Simulation summary

We ran r2SCAN0 on ordered Sc<sub>0.5</sub>Al<sub>0.5</sub>N in P-4m2 and found that its ΔE<sub>mix</sub> vs. F-43m AlN and F-43m ScN is 121.8 meV atom⁻¹.